Simulation summary

Q: What does ωB97X-D3(BJ) give for the gas-phase protolysis PtF6 + PH3 → Pt(PH2)F5 + HF (remark: a species has a lower, rearranged form; a species is a high-lying triplet, not what would really form)?
A: The 298 K reaction entropy at 1 bar is 28.4 J/(mol K) and the zero-point energy difference (products minus reactants) is -0.6 kJ/mol.

Q: What does RPBE ΔSCF on r²SCAN+rVV10 geometries give for a surface Ta atom (bonded to 5 N, and to N of the adsorbate; 0.6 Å below the adsorbate-free surface's top heavy atom) beside intact adsorbed HNMe2 on clean, distorted cubic TaN(100) surface (adsorbed at a surface density of 0.65 × 10¹⁴ per cm²) (remark: its lab check passed, but had no case like this; the thin slab distorts; the surface is metastable, as it has a lower form; the slab is probably too thin, so it may be 0.4 eV off)?
A: The ΔBE(Ta 4f7/2) vs. the substrate peak is -0.14 eV.

Q: What does r2SCAN meta-GGA give for the Si_{Al}-H_{i} associate in rhombohedral perovskite LaAlO3 (charge 0, C1 symmetry, local vibrational mode: the highest of 3) (remark: may depend on the cell's size and k-points)?
A: The ν_harm is 1569 cm-1 and the harmonic LVM frequency ω after D-for-H substitution at the defect is 1118 cm-1.

Task: estimate the LAK on r²SCAN geometries result for a Ga atom (neighbours O at 1.87, 1.87 and 1.91 Å; H at 1.62 Å; nearest metal Ga at 2.98 Å; 1.62 Å from the defect) at an O vacancy holding one H (charge -1; as H on metal; the missing O was bonded to 3 Ga; nearest metals Ga at 1.8 Å, Ga at 1.8 Å, Ga at 2.6 Å, Ga at 3.4 Å and Ga at 3.5 Å) in amorphous In-Ga oxide (In:Ga = 1:5) (remark: such values missed their lab check; a learned potential made the glass; metals trap two of the electrons, and in HSE06 such forms are almost never as stable as charge +1; includes a lasting rearrangement of the glass).
Answer: ⁷¹Ga C_Q 9.6 MHz and quadrupolar asymmetry parameter η_Q 0.76

Task: estimate the r²SCAN on HSE06 geometries result for a Ti_{C} center in C (Fd-3m) (charge +1, spin 1/2, about C1 symmetry, nucleus: C with 3 C at 1.46 to 1.53 Å and 1 Ti at 1.81 Å, 1.81 Å from the atom with the most spin, the lower in isotropic coupling's size of 2 such).
Answer: local spin population from Voronoi analysis 0.104 electrons

Q: What does PBE0-D3(BJ) on r²SCAN+rVV10 geometries give for the reaction B-C + CH3OH → B-OCH3 + H-C of one molecule with one B-C bond in amorphous SiBCN with 8% H (modelled as Si28B24N54C8H10) (at one 1.53 Å bond picked for a low transition state, with the attacked B bonded to 2 N and 1 C, and the leaving C to 2 B and 2 Si at angles of 86°, 113° and 129° to the bond) (remark: the glass is a bond-switching model; this glass's gap and easiest reactions may be those of defects)?
A: The calculated gamma-point energy gap of the simulation cell before exposure to the molecule is 4.30 eV, the calculated HOMO–LUMO gap of the reactant-complex cell at Γ is 4.33 eV, the calculated E_g(Γ) at the transition state is 4.33 eV and the calculated band gap E_g of the simulation cell (Γ point, product) is 4.37 eV.

Q: What does HSE06 hybrid DFT give for the Au_{Si}-Fe_{i} associate in diamond cubic Si (Fd-3m) (charge -1, spin 2, about Cs symmetry, nucleus: Si with 3 Si at 2.34 to 2.39 Å, 1 Au at 2.44 Å and 1 Fe at 2.63 Å, 2.63 Å from the atom with the most spin, mean of 2 alike) (remark: the ground state is unsure; the isotropic part lacks core polarization)?
A: The smallest-magnitude principal value of the ²⁹Si hyperfine tensor is -17.9 MHz, the intermediate-magnitude principal value of the ²⁹Si hyperfine tensor is -18.7 MHz and the ²⁹Si A-tensor eigenvalue of greatest magnitude is -31.2 MHz.

Task: estimate the r2SCAN meta-GGA result for a Ga_{i} center in TiC (Fm-3m) (remark: not checked against measurements; it pushes an atom of C off its site).
Answer: Ga defect formation energy (reference: elemental bulk Ga) 6.28 eV

Q: What does r²SCAN+rVV10 give for the short-circuited ZrN(111)/wz-Al0.75Y0.25N(0001)/ZrN(111) heterostructure with each electrode terminated by its N plane (N = 8 cation planes, ordered alloy, minority cation in zigzag chains, rock-salt ZrN strained to the film, single domain, planes counted from the interface the polarization is directed away from) (remark: not checked against measurements; an electrode reconstructed; an interface reacted)?
A: The g(E_F) for cation layer 1 is 0.0025 per eV per cation, the g(E_F) for cation layer 2 is 4.8e-05 per eV per cation, the g(E_F) for cation layer 3 is 1.2e-05 per eV per cation, the g(E_F) for cation layer 4 is 4.8e-06 per eV per cation, the g(E_F) for cation layer 5 is 1.9e-05 per eV per cation and the g(E_F) for cation layer 6 is 0.00013 per eV per cation.

Task: estimate the TASK on r²SCAN geometries result for hexagonal ZnO (P63mc) in which I substitutes for 1.39% of the O (dopant concentration 5.9×10²⁰ cm⁻³) (periodic charge-neutral doping, pristine r2SCAN lattice constants, SOC not included) (remark: the same calculation in HSE06 missed its lab check).
Answer: shift of the absorption onset to higher energy on filling the rigid bands of the undoped host with as many electrons 0.882 eV, electron effective mass from the plasma frequency (undoped host, rigid bands, same n) 0.398 m_0 and unscreened ħω_p (undoped host, rigid bands, same electron concentration) 1.43 eV

Q: What does GGA-PBEsol give for interstitial B at the (112)[1-10] symmetric tilt grain boundary in C11b MoSi2 (solute concentration per unit boundary area: 1.22 nm⁻²) (remark: not checked against measurements)?
A: The segregation energy at the most favorable site relative to the corresponding bulk MoSi2 site, negative if segregating is -1.48 eV.

Task: estimate the GGA-PBEsol result for rock salt Al0.67Sc0.33N with Zn on 8.33% of the cation sites and Si on 8.33% of the cation sites (stress-free, one quasi-random Al24Sc16Si4Zn4N48 cell) (remark: not checked against measurements).
Answer: unit-cell parameter a 4.220 angstrom

Q: What does HSE06 (relaxed in HSE06) give for amorphous indium tin oxide (In:Sn = 1:1 in atomic ratio) with interstitial hydrogen (12 sampled electron trap sites, E_F at the CBM) (remark: a learned potential made the glass; not checked against measurements)?
A: The fraction of sites for which q = +1 is the stable charge state is 100 %.

Q: What does rev-vdW-DF2 give for the decomposition of SiH3CH3* to CH3* + SiH3* on Si-terminated TaSi2(10-12) with an overlayer of 11.8 Si atoms nm⁻² (simulation cell of 1.53 nm² in the surface plane) (remark: not checked against measurements)?
A: The reaction energy with each species adsorbed separately is -1.11 eV.

Task: estimate the rev-vdW-DF2//r²SCAN+rVV10 result for the etch reaction LaCl3(s) + 2 CH3SH(g) → LaCl(SCH3)2(g) + 2 HCl(g) of bulk solid LaCl3 (P63/m) (remark: only r2SCAN+rVV10 has a lab check's verdict).
Answer: overall energy of reaction per atom etched 4.85 eV

Q: What does DD-r²SCAN give for Mg on Ga's site next to a vacancy of Ga in zinc-blende GaP (F-43m) (in its lowest form at each charge) (remark: the pair may not be bound; not checked against measurements)?
A: The trace of the relaxation volume tensor for q = -4, E_F at the VBM is -2.5 Å³, the defect relaxation volume in charge state -4 at E_F = E_CBM is 8.9 Å³, the (dE_f/dε_∥)_min over orientations, (001) biaxial strain, tension positive, q = -4, E_F = E_VBM is 9 meV/%, the maximum dE_f/dε over defect orientations for biaxial tensile strain in the (001) plane, q = -4, E_F at the VBM is 31 meV/%, the dE_f/dε for uniaxial stress ∥ [110] (ε > 0 in tension, q = -4, E_F = E_VBM, min. over orientations) is 3 meV/% and the maximum strain derivative of the defect formation energy over orientations, uniaxial tension along [110], charge state -4, Fermi level at the VBM is 20 meV/%.

Task: estimate the optB86b-vdW on r²SCAN geometries result for Zn diffusing by the vacancy mechanism in Ti2N (P42/mnm) (substitutional on the Ti site, paired with V_Ti) (remark: not checked against measurements; activation energies built on it missed their lab check).
Answer: energy barrier for migration parallel to [001] 2.11 eV and upper bound on the 3D migration barrier 2.13 eV

Task: estimate the r²SCAN + T-matrix result for a B_{i} center in 3C-SiC (in the q = +3 charge state) (remark: not checked against measurements; the defect's scattering is probably a little low; a charged defect's resonance can depend on the cell's size).
Answer: lowest resonant phonon-scattering frequency, sharp or broad, from the scattering phase shifts 11 THz

Task: estimate the r2SCAN meta-GGA result for interstitially incorporated C close to where the SiO2 film meets the 4H-SiC(1-100) substrate (0.9 Å into the 4H-SiC from interface 1, bonded to 3 C at charge +2, bonded to 3 C + 1 Si at charge -2, Fermi level at the VBM of 4H-SiC, against graphite) (remark: one site in one model; includes a wider rearrangement of the stack; not checked against measurements).
Answer: ΔE_f, charge state +2 1.93 eV

Task: estimate the HSE06 hybrid DFT result for the Fe_{Ga}-P_{N} associate in hexagonal GaN (charge -1, spin 2, about Cs symmetry, nucleus: Fe with 3 N at 1.99 to 2.07 Å and 1 P at 2.25 Å, part of the defect and with the most spin) (remark: transition-metal guests' couplings missed their lab check; the orbital term is left out, and may be large).
Answer: principal value of A(⁵⁷Fe) closest to zero -1.06 MHz, principal component of the ⁵⁷Fe hyperfine tensor (second largest in magnitude) -16.6 MHz, largest-magnitude principal value of the ⁵⁷Fe hyperfine tensor -18.8 MHz and ⁵⁷Fe Fermi contact hyperfine term due to core spin polarization -28.5 MHz

Q: What does a mean-field microkinetic model on optB88-vdW//rev-vdW-DF2 (worse than guessing on published processes) give for CoSi2-on-CoSi2(110) thermal ALD (Co/Si-terminated starting surface, CoCl2 pulse then Si2H6 pulse) (doses: 10 Pa for 2 s then 100 Pa for 10 s, with 5 s purges) (remark: this model missed its lab check; growth may be false or begin too cold, as the functionals may put it too far downhill; growth from the precursor alone may be false; some by-products' volatility is assumed; unlimited, CVD-like growth from an endless supply of gas; the amount may depend on the film's assumed reach)?
A: The net growth per cycle of cobalt at a deposition temperature of 300 °C is 47 atoms/nm², the net growth per cycle of silicon at a deposition temperature of 300 °C is 94 atoms/nm², the net growth per cycle of cobalt at a deposition temperature of 400 °C is 47 atoms/nm² and the net growth per cycle of silicon at a deposition temperature of 400 °C is 93 atoms/nm².

Q: What does ωB97M-V//ωB97X-D3(BJ) give for the gas-phase reaction Mo(cyclo[CH2CHCHCHCHCHCH])(CO)2 + Si(OH)2(OSiH3)2 → MoH(cyclo[CH2CHCHCHCHCHCH])(OSi(OH)(OSiH3)2)(CO)2 (second reactant: a molecular model of a geminal silanol; surface modeled: silica) (remark: not checked against measurements)?
A: The enthalpy of activation at 298 K (singlet pathway, from separated reactants) is -11.9 kJ/mol.

Task: estimate the HSE06 (partly with r²SCAN force constants) + T-matrix and Boltzmann transport result for As on N's site in wurtzite InN (P63mc) (neutral, averaged over directions) (remark: the same calculation in r2SCAN missed its lab check).
Answer: lattice thermal conductivity κ_L (300 K, 1e17 defects/cm³) 132 W/(m K), phononic thermal conductivity at 300 K with 1 × 10¹⁸ defects per cubic centimeter 129 W/(m K), 300 K lattice thermal conductivity at a defect density of 1E19 cm-3 110 W/(m K), k_ph (300 K, defect conc. 1e20 cm⁻³) 63.1 W/(m K) and lattice part of the thermal conductivity at 300 K with 1 × 10²¹ defects per cm³ 23.7 W/(m K)

Task: estimate the rev-vdW-DF2 result for an ordered monolayer of the phosphonic acid C4H11O3P (R-PO(OH)2 → RPO3H* + ½ H2, R = butyl) on bare Re(0001) substrate (remark: not checked against measurements; a small difference, which magnifies errors).
Answer: reaction energy ΔE_r per molecule inserted into the monolayer (from 3.81 to 4.36 molecules/nm², negative if downhill) -2.7 eV and reaction energy ΔE_r per molecule inserted into the monolayer (from 4.36 to 5.08 molecules/nm², negative if downhill) -2.9 eV

Q: What does HSE06 hybrid DFT give for Re on Mg's site in MgZn7Se8 (F-43m) (an ordered alloy) (remark: a charge may not be stable)?
A: The most positive stable charge state is 3 e.

Q: What does r2SCAN meta-GGA give for Cd diffusing by the vacancy mechanism in WC (P-6m2) (substitutional on the C site, paired with a C vacancy, chemical potentials limited by the elemental phases or spontaneous vacancy formation, competing compounds neglected) (remark: this method missed its lab check; an upper bound; diffusion in real samples may be far faster)?
A: The activation energy of diffusion with equilibrium vacancies, W-rich is 4.86 eV and the activation energy of diffusion with equilibrium vacancies, C-rich is 5.32 eV.

Q: What does r2SCAN meta-GGA give for La-doped Σ9 (114)[1-10] symmetric tilt grain boundary in bcc Mo (one segregated atom for every 0.84 nm² of boundary) (remark: not checked against measurements)?
A: The ΔE_seg,FS from substitutional bulk Mo, minimum-energy site on either fracture surface, negative if bound is -5.26 eV.

Task: estimate the HSE06 on r²SCAN geometries result for an O atom (neighbours In at 2.06 Å (which has 4 O), In at 2.12 Å (5 O), In at 2.15 Å (6 O); 2.56 Å from the defect) at an O vacancy with one H 2.3 Å away (charge 0; as H on metal; the missing O was bonded to 3 In; the metals nearest to the vacant site are In at 1.9 Å, In at 2.1 Å, In at 2.2 Å, In at 2.9 Å and In at 3.3 Å) in indium zinc oxide (amorphous, 5 In per 1 Zn) (remark: a learned potential made the glass; it may ionize in a larger cell; this form is never the stable one in HSE06).
Answer: s-like net spin within the atom's PAW radius 0.008 electrons and p-orbital spin population in the atom's PAW sphere 0.078 electrons

Q: What does r²SCAN molecular dynamics give for one impact of a neutral 25 eV F atom on bare (-111)-oriented monoclinic HfO2 surface (impacting along the normal, with in-plane distances of 0.80 Å from O (1.2 Å below the surface top) and 1.59 Å from Hf (1.2 Å below the surface top), at 0 K) (remark: one trajectory, not a mean)?
A: The E_kin of the remaining atoms at the final time step (310 fs) is 10.14 eV, the rise in the system's potential energy when the run ends at 310 fs is 7.58 eV and the energy lost to the surrounding solid (modeled as damping) by the end of the simulation at 310 fs is 7.28 eV.

Task: estimate the TASK on r²SCAN geometries result for ZnSe (F-43m) at 6.25% I occupancy of the Se site (1.4×10²¹ I atoms per cm³) (periodic charge-neutral doping, pristine r2SCAN lattice constants, SOC not included) (remark: not checked against measurements).
Answer: E_F relative to the CB edge (undoped host, rigid bands, equal number of added electrons) 1.207 eV and g(E_F) of the undoped host in the rigid-band model at equal electron concentration 6.3e+21 per eV per cm³

Q: What does HSE06 on r²SCAN geometries give for an H atom (neighbours Ga at 1.64 Å (which has 3 O), In at 2.35 Å (4 O); nearest O at 2.76 and 2.80 Å) at an O vacancy holding one H (charge +1; as H on metal; the missing O was bonded to 2 In and 1 Ga; nearest metals Ga at 1.9 Å, In at 2.3 Å, In at 2.3 Å, Zn at 3.0 Å and In at 3.7 Å) in In-Ga-Zn oxide (amorphous, 1:2:1 metal atomic ratio) (remark: such values missed their lab check, which had only other elements; a learned potential made the glass)?
A: The ²H NMR quadrupolar coupling parameter C_Q is 0.061 MHz and the quadrupolar asymmetry parameter η_Q is 0.30.

Q: What does rev-vdW-DF2 give for HCHO* → HCO* + H* on Ir(111) at an hfac precoverage of 1.9 nm⁻² (1.61 nm² cell, hfac: hexafluoroacetylacetonate) (remark: not checked against measurements)?
A: The reaction energy with each species adsorbed separately is -0.55 eV.